MS-B86bl predicts that Hf<sub>6</sub>MnAsP (P-6, No. 174) (remark: doubtful: it includes the strain energy of another functional's geometry) has a formation energy of -0.64 eV per atom.